| Crystal | Symmetry | Method | Result |
|---|---|---|---|
| triclinic O<sub>11</sub>PbPt<sub>4</sub>Sr<sub>4</sub> | P-1 | DFT-r2SCAN | distance to the next valence band 0.00 eV |
| Mg2NiIn | P63/mmc | DFT-r2SCAN | nearest neighbours (Ni–In) 2.59 Å; nearest neighbours (Mg–Ni) 2.75 Å |
| tetragonal Br<sub>2</sub>IIn<sub>3</sub> | I4/mmm | r²SCAN+rVV10 | mean electron effective mass 0.31 m_e |
| tetragonal CuNi<sub>2</sub>Ti | I4/mmm | DFT-r2SCAN | absorption of a small sphere in water (400 to 700 nm) 9.4 μm²/μm³; absorption of a small sphere in water (700 to 1350 nm) 3.2 μm²/μm³ |
| cubic Cu<sub>2</sub>GaTi | F-43m | DFT-r2SCAN | plasma frequency 4.42 eV; rms Fermi velocity 4.46 ×10⁵ m/s; resistivity times mean free path 11.6 ×10⁻¹⁶ Ω m² |
| Li2PtH2 | Immm | DFT-HSE06 | theoretical band gap 0.00 eV |
| monoclinic GaI<sub>4</sub>Sc | C2/m | r²SCAN+rVV10 | theoretical least direct gap with spin-orbit coupling 0.57 eV |
| tetragonal NiO<sub>6</sub>RuSr<sub>2</sub> | I4/m | r²SCAN+U | formation energy -2.08 eV/atom |
| tetragonal Ac<sub>3</sub>Cu<sub>2</sub>CmO<sub>8</sub> | P4mm | r²SCAN+U | mean Bader basin volume (Cu) 12.8 Å³; mean Bader basin volume (Ac) 20.7 Å³; mean Bader basin volume (Cm) 16.8 Å³; mean Bader basin volume (O) 13.4 Å³ |
| tetragonal Br<sub>5</sub>CuK<sub>2</sub> | I4mm | r²SCAN+rVV10 | mean Bader basin volume (K) 22.0 Å³; mean Bader basin volume (Cu) 12.7 Å³; mean Bader basin volume (Br) 35.8 Å³ |
| orthorhombic CrMo<sub>3</sub> | Cmmm | DFT-r2SCAN | unscreened plasma energy of free electrons 5.18 eV; least unscreened plasma energy over polarisations 4.44 eV; lowest plasmon 11.02 eV; plasmonic quality −ε1/ε2 at 633 nm 0.01; sunlight absorbed by an opaque piece 35 %; daylight through a 10 nm film 14 % |
| hexagonal C<sub>2</sub>Hf<sub>4</sub>InP | P-6m2 | DFT-r2SCAN | absorption of a small sphere in water (400 to 700 nm) 15 μm²/μm³; absorption of a small sphere in water (700 to 1350 nm) 5.2 μm²/μm³ |
| cubic GaZn<sub>3</sub> | Pm-3m | DFT-r2SCAN | mean Bader basin volume (Zn) 14.6 Å³; mean Bader basin volume (Ga) 16.6 Å³ |
| MoPd6Al | P4/mmm | DFT-r2SCAN | largest spin moment within a sphere 1.00 μB |
| tetragonal CrFe<sub>3</sub>Ir<sub>4</sub> | I4/mmm | DFT-r2SCAN | volume 13.3 Å³/atom |
| triclinic Br<sub>2</sub>Cl<sub>6</sub>I<sub>3</sub>Sb | P-1 | r²SCAN+rVV10 shifted to the HSE06 gap | refractive index at long wavelengths 2.18; electronic permittivity 4.74; refractive index at 589 nm 2.43; birefringence at long wavelengths 0.617; birefringence at 589 nm 0.871; onset of direct absorption at 1 per μm 2.19 eV |
| HfZr3Ru4 | R-3m | DFT-r2SCAN | theoretical band gap with spin-orbit coupling 0.00 eV |
| rhombohedral Hf<sub>2</sub>NZn | R-3m | DFT-r2SCAN | mean interband ε2 from 800 to 2500 nm 21 |
| tetragonal Co<sub>2</sub>ScZr<sub>2</sub> | P4/mbm | DFT-r2SCAN | log moment slope with log volume 2.21; hydrostatic bulk modulus 108 GPa |
| monoclinic Cu<sub>4</sub>SiZn<sub>5</sub> | C2/m | DFT-r2SCAN | nearest neighbours (Cu–Si) 2.39 Å; nearest neighbours (Cu–Zn) 2.47 Å |
| orthorhombic Cu<sub>2</sub>PtSr | Pmmn | DFT-r2SCAN | unscreened plasma energy of free electrons 3.80 eV; least unscreened plasma energy over polarisations 2.35 eV; lowest plasmon 6.82 eV; plasmonic quality −ε1/ε2 at 633 nm 0.31; sunlight absorbed by an opaque piece 43 %; daylight through a 10 nm film 35 % |
| monoclinic CoCuOS | P2<sub>1</sub>/m | DFT-r2SCAN | plasma frequency 1.30 eV; rms Fermi velocity 1.71 ×10⁵ m/s; resistivity times mean free path 53.5 ×10⁻¹⁶ Ω m²; lowest plasma frequency 0.72 eV; highest plasma frequency 1.73 eV; resistivity times mean free path along best axis 36.1 ×10⁻¹⁶ Ω m² |
| monoclinic C<sub>8</sub>H<sub>20</sub>N<sub>4</sub>P<sub>2</sub>S<sub>2</sub> | P2<sub>1</sub>/c | r²SCAN+rVV10 | electrons per atom (filled shells, N 2p) 3.5; band centre from the valence band top (filled shells, N 2p) -5.16 eV; electrons per atom (filled shells, S 3p) 4.7; band centre from the valence band top (filled shells, S 3p) -1.47 eV |
| monoclinic Br<sub>3</sub>Ca<sub>3</sub>N | P2<sub>1</sub>/m | r²SCAN+rVV10 | theoretical least direct gap 2.98 eV |